Computed values

[r²SCAN] C11b Cr2Al: a-axis length = 2.929 Å, lattice constant c = 8.637 Å, crystallographic density Dx = 5.870 g/cm^3, average nearest-neighbour interatomic distance = 2.443 Å, average distance d_avg from Al to the 14 nearest atoms = 2.720 Å; vs measured: a = 3, c = 8.63 Å (C11), density 5.633 g/cm³ (X-ray)
[vdW-DF-cx] PuSn2 in P6/mmm, no. 191 (remark: doubtful: it includes the strain energy of another functional's geometry): heat of formation = -0.35 eV per atom